At the rev-vdW-DF2 level, V3PtS3Se5 in P3m1 shows a net magnetization of 0.23 μB/atom.
At the DFT-HSE06 level, L12 CrNi3 (+2% uniaxial strain along [001]) shows a net magnetization of 1.31 μB/atom.
According to DFT-PBEsol, Cu3 V1 in I4/mmm (on the lattice of VNi3) has a net magnetization of 0.16 μB/atom.
At the SCAN level, Co3Si in Pm-3m shows a net magnetization of 1.15 μB/atom.
At the DFT-r2SCAN level, Sc2HfCo3 in P4/mmm shows a net magnetization of 0.22 μB/atom.
According to DFT (LDA), Co1 Fe1 Pt4 Ta2 in Cmmm (on the lattice of Ta2FeCoNi4) has a net magnetization of 0.25 μB/atom.
According to DFT-PBEsol, Fe3 Sc1 Ta2 in P4/mmm has a net magnetization of 0.16 μB/atom.
According to r2SCAN+rVV10, Ba3 Mn2 O8 in R-3m has a net magnetization of 0.31 μB/atom.
At the DFT (LDA) level, Fe1 Mg1 N1 Ni2 in P4/mmm shows a net magnetization of 0.26 μB/atom.
According to OFR2, Mo1 S4 Te1 in P2/m (+2% biaxial strain in the (100) plane) has a net magnetization of 0.33 μB/atom.
According to DFT-r2SCAN, Al4 Au4 Ti1 Zr3 in C2/m has a net magnetization of 0.14 μB/atom.
At the r2SCAN+SOC level, Ag1 As1 Mn3 in P-4m2 shows a net magnetization of 0.00 μB/atom.
At the OFR2 level, awaruite (Ni3Fe) shows a net magnetization of 1.23 μB/atom. Experiment gives it a saturation moment per atom of 1.22 μB (single crystal, 300 K, atomically ordered, volume magnetization).
At the DFT-HSE06 level, Ga1 O8 V3 in Cm shows a net magnetization of 0.17 μB/atom.
At the DFT-r2SCAN level, FeCo3Pd2 in P2/m (on the lattice of FeCo3Ni2) shows a net magnetization of 1.49 μB/atom.
According to DFT-PBEsol, Co2 Fe1 N1 Ni1 in P4/mmm (on the lattice of FeCo2PdN) has a net magnetization of 1.22 μB/atom.
According to DFT-PBEsol, Gd2 O3 in R-3c has a net magnetization of 2.80 μB/atom.
According to r2SCAN+rVV10, B2 TiCo in Pm-3m (+6.75% shear strain between [001] and [110]) has a net magnetization of 0.44 μB/atom.
At the DFT (LDA) level, Hf2 Mn1 Ru1 in Fm-3m shows a net magnetization of 0.06 μB/atom.
At the DFT-HSE06 level, Co1 Mg2 Sc2 in I4/mmm shows a net magnetization of 0.23 μB/atom.
According to WC, Al1 Ga1 Ti2 in Fm-3m (on the lattice of Sc2GaAl) has a net magnetization of 0.11 μB/atom.
According to DFT-HSE06, Mn1 S1 in I-4m2 has a net magnetization of 0.00 μB/atom.
According to TM, MnFe2Co3 in P4/mmm (+2.4% biaxial strain in the (110) plane) has a net magnetization of 2.32 μB/atom.
According to DFT-r2SCAN, Co1 Cu4 Sn1 in F-43m (remark: not the ground state; doubtful) has a net magnetization of 0.33 μB/atom.